Calculated properties

When Cd5CuZnSTe6 (P1) (far pair) is calculated with PET-MAD-S 1.6 (machine-learned potential), the energy change ΔE on forming the pair from isolated defects is 0.158 eV.